calcium iron oxide Ca4FeO5 (C2/m) by PBE+U => ρ 3.68 g/cc
Ba3AlSb3 (Cmce) by r2SCAN+rVV10 => cell volume per atom 38.5 Å³/atom